Simulation summary

Formula	Space group	Method	Remark	Formation energy referenced to the Pmmm phases of Sr$_2$IrPtN$_2$ and Sr$_2$IrPtC$_2$ [meV per atom]
Sr$_4$Ir$_2$Pt$_2$CN$_3$	#69	GGA-PBEsol	doubtful: the cell and its end members may not have kept one structure	-44.45
Sr$_2$IrPtCN	#22	r²SCAN	doubtful: the cell and its end members may not have kept one structure	-52.86